## CsAsTeO6 (space group P312)
AFQMC on cohesion (with the RPA's size correction) results
AFQMC cohesive energy: 3.94 eV atom⁻¹
correlation fraction of the cohesive energy (E_coh^corr/E_coh): 60 %

## α-KHF₂
AFQMC on cohesion (with the RPA's size correction) results
AFQMC cohesive energy: 3.66 eV atom⁻¹
correlation fraction of the cohesive energy (E_coh^corr/E_coh): 30 %

## RbTlO₂ (space group R-3m, No. 166)
AFQMC on cohesion (with the RPA's size correction) results
AFQMC cohesive energy: 3.32 eV atom⁻¹
correlation fraction of the cohesive energy (E_coh^corr/E_coh): 63 %

## SbAs7 (space group P1)
AFQMC on cohesion (with the RPA's size correction) results
AFQMC cohesive energy: 2.88 eV atom⁻¹
correlation fraction of the cohesive energy (E_coh^corr/E_coh): 82 %

## KAgF₄ (space group C2/m, No. 12)
AFQMC on cohesion (with the RPA's size correction) results
AFQMC cohesive energy: 2.93 eV atom⁻¹
correlation fraction of the cohesive energy (E_coh^corr/E_coh): 49 %

## B₆P (space group R-3m, No. 166)
AFQMC on cohesion (with the RPA's size correction) results
AFQMC cohesive energy: 5.96 eV atom⁻¹
correlation fraction of the cohesive energy (E_coh^corr/E_coh): 27 %

## rosiaite-type CaSb₂O₆
AFQMC on cohesion (with the RPA's size correction) results
AFQMC cohesive energy: 4.70 eV atom⁻¹
correlation fraction of the cohesive energy (E_coh^corr/E_coh): 47 %

## BaSi₂B₂O₈ (space group P-3, No. 147)
AFQMC on cohesion (with the RPA's size correction) results
AFQMC cohesive energy: 6.52 eV atom⁻¹
correlation fraction of the cohesive energy (E_coh^corr/E_coh): 28 %

## rock-salt SrO
AFQMC on cohesion (with the RPA's size correction) results
AFQMC cohesive energy: 5.21 eV atom⁻¹
correlation fraction of the cohesive energy (E_coh^corr/E_coh): 36 %
measured: cohesive energy = 5.2 eV per atom (atomization enthalpy at 298 K, from measured heats, thermochemical cycle)

## rock-salt CsH
AFQMC on cohesion (with the RPA's size correction) results
AFQMC cohesive energy: 1.84 eV atom⁻¹
correlation fraction of the cohesive energy (E_coh^corr/E_coh): 37 %
measured: cohesive energy = 82.7 kcal/mol (298 K)

## CrVO4-type AlPO₄
AFQMC on cohesion (with the RPA's size correction) results
AFQMC cohesive energy: 5.86 eV atom⁻¹
correlation fraction of the cohesive energy (E_coh^corr/E_coh): 35 %

## Cs₂NaTlH₆ (space group Fm-3m, No. 225)
AFQMC on cohesion (with the RPA's size correction) results
AFQMC cohesive energy: 1.92 eV atom⁻¹
correlation fraction of the cohesive energy (E_coh^corr/E_coh): 38 %

## clinocervantite (SbO₂)
AFQMC on cohesion (with the RPA's size correction) results
AFQMC cohesive energy: 4.25 eV atom⁻¹
correlation fraction of the cohesive energy (E_coh^corr/E_coh): 57 %
measured: SbO2 (phase not stated): cohesive energy = 4.1853 eV per atom (0 K)

## β-BaCu₂S₂
AFQMC on cohesion (with the RPA's size correction) results
AFQMC cohesive energy: 4.20 eV atom⁻¹
correlation fraction of the cohesive energy (E_coh^corr/E_coh): 45 %

## BaTeO₃ (space group P2₁/m, No. 11)
AFQMC on cohesion (with the RPA's size correction) results
AFQMC cohesive energy: 4.61 eV atom⁻¹
correlation fraction of the cohesive energy (E_coh^corr/E_coh): 48 %